Within r2SCAN+rVV10 shifted to the HSE06 gap, Rh₂Ba₆AsBr₃ (#12) is found to have a computed absorption onset energy minus bandgap of 0.26 eV, a lowest photon energy with direct absorption coefficient α_dir ≥ 10 μm⁻¹ of 1.77 eV, a 589 nm absorption coefficient due to k-conserving transitions of 33 per μm and a maximum theoretical PV efficiency for a 0.5-micrometer-thick absorber (direct absorption only) of 25.8 %.
Within r2SCAN+rVV10, CdCaSrAsP (#36) is found to have a computed band gap of 1.25 eV.